Simulation summary

Formula  Space group  System  Method  Remark  Result  measured
BiMgO2Cl  P21/m  -  G0W0 from r2SCAN (with r2SCAN's spin-orbit coupling added)  -  calculated min. direct gap (G0W0, incl. SOC) 5.59 eV; calculated difference between the direct and fundamental band gaps (G0W0+SOC) 0.24 eV  -
NaInF$_{4}$  I4$_{1}$/amd  compare: structure  DFT-LDA  -  V$_{LDA}$ 11.45 A^3/atom; E$_{f}$ (LDA) -2.809 eV atom⁻¹  -
ZnMn2O4  I41/a  -  GGA-PBE  -  maximum atomic magnetic moment μ$_{max}$ 3.09 μB; spontaneous magnetization 0.00 T; energy of the lowest non-ferromagnetic order relative to the ferromagnetic state -72.2 meV per magnetic atom  -
AgInS$_{2}$  I$\bar{4}$m2  -  GGA-PBE  -  net magnetization 0.00 μB per atom  -
MgIrGa  Pnma  -  r²SCAN  -  volumetric mass density 10.11 g/cm3; cohesive energy (E$_{coh}$) 4.32 eV atom⁻¹; total DOS at the Fermi energy 0.362 per eV per atom  -
Ag$_{3}$SI  R3  -  GGA-PBE  -  calculated smallest valence-to-conduction band separation at the same k-point 0.84 eV  Ag3SI (α, Im-3m): optical gap 1.47 eV (298 K, quenched, photoacoustic spectroscopy)
CsCd4S4Br  P3m1  -  HSE  -  net magnetization 0.00 μB per atom  -
Na4CrSe2Br3  P63/mmc  -  r2SCAN+rVV10  the magnetic order is undecided  maximum atomic magnetic moment μ$_{max}$ 3.06 μB; spontaneous magnetization 0.15 T; energy of the lowest non-ferromagnetic order relative to the ferromagnetic state 0.0 meV per magnetic atom  -